[Ga(C$_{10}$H$_{12}$N$_{2}$O$_{8}$)]− in water, distorted octahedral, singlet, ligand bound by 2 amine N and 4 carboxyl O; ligand, in any protonation state: ethylenediaminetetraacetate
functional: ωB97M-V/SMD//B3LYP-D4 with no outer waters
smallest Ga–O_carboxyl WBI: 0.43
largest Wiberg index of the Ga–O bonds to carboxyl donor atoms: 0.47
Wiberg bond order of the Ga–N(amine) bond: 0.32